Calculations on near-interfacial H_i defect in an a-HfO2/a-SiO2 stack (site in a-SiO2 at 2.5 Å from interface no. 2, bound to 1 O in the +1 state and to 1 Si in the -1 state) with HSE06 (remark: one site in one model; a metastable level; includes a wider rearrangement of the stack; the H stays a proton, with its electrons on the stack's own atoms; not converged with the cell's size; this method missed its lab check; includes rebonding) yield a vertical level above valence band of amorphous HfO2 (charge 0 to -1) of 5.61 eV, a relaxation energy after the vertical transition (charge 0 to -1) of 3.21 eV and a mass-weighted displacement ΔQ between the charge states (0/-1) of 19.8 amu^½ Å.
With HSE06, we obtain for an O vacancy near the interface of amorphous HfO2 on amorphous Al2O3 (5.2 Å into the amorphous HfO2 from interface 2, at a site bonded to 4 Hf) (remark: one site in one model; a metastable level; a lower structure may be missing; this method missed its lab check; includes rebonding) a vertical level above valence band of amorphous HfO2 (charge +2 to +1) of 5.09 eV, a relaxation energy after the vertical transition (charge +2 to +1) of 1.15 eV, a vertical level above valence band of amorphous HfO2 (charge +1 to +2) of 2.25 eV, a relaxation energy after the vertical transition (charge +1 to +2) of 1.68 eV and a mass-weighted displacement ΔQ between the charge states (+2/+1) of 12.6 amu^½ Å.